{"compound": "β-phase Si3N4(0001) with surface group densities of 6.0 nm⁻² (NH2) and 6.0 nm⁻² (NH)", "system": "reaction N-H* + Ni(iPr-amd)2 → N-Ni(iPr-amd)* + HiPr-amd (first ligand exchange; iPr-amd = N,N'-diisopropylacetamidinato), 1.50 nm² simulation cell", "method": "rev-vdW-DF2//r2SCAN+rVV10", "remark": "r2SCAN+rVV10 missed its lab check on barriers; a higher saddle may lie on the way; a spin crossing wasn't calculated; its electronic state is in doubt; the path ends above the lowest product, and the step's own rise may be far lower", "max(Ej − Ei) over all states i and later states j of the reaction path, including the desorbed state [eV]": 2.09}
{"compound": "α-AlF3(01-12) at its fivefold-coordinated site", "system": "ligand transfer F* + SOCl2 → Cl* + SOFCl, which hands Cl to a top Al atom (originally bonded to 5 F), in-plane supercell area: 1.92 nm2", "method": "HSE06-D3(BJ)//r2SCAN+rVV10", "remark": "r2SCAN+rVV10 missed its lab check on barriers; a higher saddle may lie on the way; a lower path may exist; the barrier may be largely the molecule's release from another site; the ligand ends on another atom", "largest cumulative energy rise from any state to a later one on the reaction and desorption pathway [eV]": 1.75}
{"compound": "Si(100)-(2×1):I with one I on each dimer atom", "system": "etch step (*Si)2(*SiI)SiI → the surface without it + SiI2(g) (SiI2 leaving, with its neighbour's I), in-plane supercell area: 1.18 nm2", "method": "RPBE//r2SCAN+rVV10", "remark": "r2SCAN+rVV10 missed its lab check on barriers; a ligand bridges two atoms, which the equation doesn't show; for the first to leave a perfect terrace; includes the strain of a crowded layer; the saddle may be that of another motion", "largest cumulative energy rise from any state to a later one on the reaction and desorption pathway [eV]": 3.07}
{"compound": "hydroxylated wurtzite ZnO(10-10), with 3.0 terminal OH, 3.0 bridging OH and 3.0 H2O per nm²", "system": "reaction O-H* + BCl3 → O-BCl2* + HCl (first ligand exchange), 1.34 nm² cell", "method": "ωB97M-V//r2SCAN+rVV10", "remark": "r2SCAN+rVV10 missed its lab check on barriers; other bonds change too; the path ends above the lowest product, and the step's own rise may be far lower; the products lie above the transition state; the saddle covers only part of the step", "max(Ej − Ei) over all states i and later states j of the reaction path, including the desorbed state [eV]": 1.13}
{"compound": "P diffusion toward the bulk at the Rh(100) surface", "system": "1.7 P atoms/nm², from the most stable surface site to the most stable site 2.15–4.3 Å below the surface", "method": "BEEF-vdW on rescaled rev-vdW-DF2 geometries", "remark": "not checked against measurements; the saddle leads to a state with a displaced host atom", "ZPE-uncorrected overall barrier [eV]": 3.18}
{"compound": "amorphous HfO2 surface with an OH density of 6.7 nm⁻²", "system": "reaction O-H* + MoO2Cl2 → O-MoO2Cl* + HCl (first ligand exchange), 1.19 nm² simulation cell", "method": "RPBE//r2SCAN+rVV10", "remark": "r2SCAN+rVV10 missed its lab check on barriers; one patch of a glass that a learned potential made; other bonds change too; the path ends above the lowest product, and the step's own rise may be far lower; the saddle may be that of another motion", "max(Ej − Ei) over all states i and later states j of the reaction path, including the desorbed state [eV]": 0.20}
{"compound": "bare Al(111)", "system": "reaction Cl* + AlMe2* → AlMe2Cl (ligand's removal by a reducing agent's fragment; following AlMe2Cl → AlMe2* + Cl*; the grafted Al is bonded to two Al of the surface), 1.10 nm² cell", "method": "RPBE//r2SCAN+rVV10", "remark": "not checked against measurements; no saddle was found", "max(Ej − Ei) over all states i and later states j of the reaction path, including the desorbed state [eV]": 0.09}
{"compound": "α-cristobalite SiO2(101) at a hydroxyl coverage of 4.9 nm⁻² (one OH per silanol Si)", "system": "reaction O-H* + ZrCp(NMe2)3 → O-Zr(NMe2)3* + CpH (first ligand exchange), computational cell spanning 1.63 nm^2", "method": "RPBE//r2SCAN+rVV10", "remark": "r2SCAN+rVV10 missed its lab check on barriers; a barrierless path may exist; a higher saddle may lie on the way; includes a rearrangement after desorption", "overall barrier Eb (biggest climb from any state to a downstream state, up to and including desorption) [eV]": 1.52}
{"compound": "α-Al2O3(0001) slab with a fluorinated surface holding 10.2 F per nm²", "system": "ligand transfer F* + SiCl(CH3)3 → Cl* + SiF(CH3)3, which hands Cl to a top Al atom (originally bonded to 2 O and 2 F), in-plane supercell area: 1.37 nm2", "method": "HSE06-D3(BJ)//r2SCAN+rVV10", "remark": "r2SCAN+rVV10 missed its lab check on barriers; a more strongly bound state lies off this path; the starting site has a lower form", "largest cumulative energy rise from any state to a later one on the reaction and desorption pathway [eV]": 0.88}
{"compound": "H diffusion toward the bulk at the Ru(10-11) surface", "system": "weakest-bound atom of a 10.6 atoms/nm² H adlayer (7 per supercell), from its preferred adsorption site to its preferred subsurface site in the top 2.15 Å, others still adsorbed", "method": "RPBE on rescaled rev-vdW-DF2 geometries", "remark": "not checked against measurements; the saddle leads to a state with another adatom moved", "ZPE-uncorrected overall barrier [eV]": 1.23}
{"compound": "S out-diffusion at the Si-terminated hexagonal MoSi2(10-11) surface", "system": "1.4 S atoms/nm², from the most stable subsurface site within 2.15 Å of the surface to the most stable surface site", "method": "BEEF-vdW on rescaled rev-vdW-DF2 geometries", "remark": "not checked against measurements; a host atom moved far off its site; metastable, as a structure with a displaced host atom lies over 1 eV lower; a lower minimum on the inner side makes the barrier from there higher; the saddle leads to a state with a displaced host atom", "ZPE-uncorrected overall barrier [eV]": 0.05}
{"compound": "hydroxylated β-Ga2O3 substrate, (010) face, OH site density 5.8 nm^-2 (terminal) and 5.8 nm^-2 (bridging)", "system": "reaction O-H* + Hf(NMe2)4 → O-Hf(NMe2)3* + HNMe2 (first ligand exchange), 1.37 nm² simulation cell", "method": "HSE06-D3(BJ)//r2SCAN+rVV10", "remark": "r2SCAN+rVV10 missed its lab check on barriers; a barrierless path may exist; a lower path may exist; a surface atom is also pulled from its site; other bonds change too; the path ends above the lowest product, and the step's own rise may be far lower", "max(Ej − Ei) over all states i and later states j of the reaction path, including the desorbed state [eV]": 0.86}
{"compound": "LaF3(0001)", "system": "ligand transfer F* + BCl3 → Cl* + BFCl2, which hands Cl to a top La atom (originally bonded to 9 F; already with 2 Cl in place of as many F), 1.33 nm² cell", "method": "RPBE//r2SCAN+rVV10", "remark": "r2SCAN+rVV10 missed its lab check on barriers; a more strongly bound state lies off this path; other bonds change too; the saddle may be that of another motion", "largest cumulative energy rise from any state to a later one on the reaction and desorption pathway [eV]": 0.17}
{"compound": "clean W(110)", "system": "reaction F* + SiF3* → SiF4 (ligand's removal by a reducing agent's fragment; following SiF4 → SiF3* + F*; the grafted Si is bonded to three W of the surface), 1.13 nm² simulation cell", "method": "rev-vdW-DF2//r2SCAN+rVV10", "remark": "not checked against measurements; a higher saddle may lie on the way; the saddle covers only part of the step", "max(Ej − Ei) over all states i and later states j of the reaction path, including the desorbed state [eV]": 1.04}
{"compound": "N diffusion into the Co/Si-terminated CoSi(100) surface", "system": "initial state: most stable subsurface site down to 2.15 Å, final state: most stable site 2.15–4.3 Å deep, moving atom: the most weakly adsorbed of 4 N per cell (5.1 nm⁻²), others remain adsorbed", "method": "rev-vdW-DF2", "remark": "not checked against measurements; magnetic, but relaxed without spin; the saddle leads to a state with another adatom moved", "ZPE-uncorrected overall barrier [eV]": 2.63, "shift in activation energy due to zero-point vibrations [eV]": -0.03, "preexponential factor A at 300 °C [s⁻¹]": 8.6e+12}
{"compound": "outward diffusion of O at the TiN(100) surface", "system": "the most weakly bound atom of an adsorbed layer of 5.6 O atoms/nm² (4 per cell), with the others left on the surface, from its most stable site up to 2.15 Å deep to that on the surface", "method": "rev-vdW-DF2", "remark": "not checked against measurements; a host atom moved far off its site; a lower route may have been missed", "ZPE-uncorrected overall barrier [eV]": 0.30, "shift in activation energy due to zero-point vibrations [eV]": 0, "preexponential factor A at 300 °C [s⁻¹]": 4.9e+12}
{"compound": "hydroxyl-terminated hexagonal La2O3(0001) with a surface OH density of 10.0 nm⁻²", "system": "reaction O-H* + Si2Cl6 → O-Si(SiCl3)Cl2* + HCl (first ligand exchange; SiCl3 = trichlorosilyl), 1.20 nm² simulation cell", "method": "ωB97M-V//r2SCAN+rVV10", "remark": "r2SCAN+rVV10 missed its lab check on barriers; a higher saddle may lie on the way; a lower path may exist; the path ends above the lowest product, and the step's own rise may be far lower; the products lie above the transition state; the saddle covers only part of the step; the saddle may be that of another motion", "max(Ej − Ei) over all states i and later states j of the reaction path, including the desorbed state [eV]": 1.73}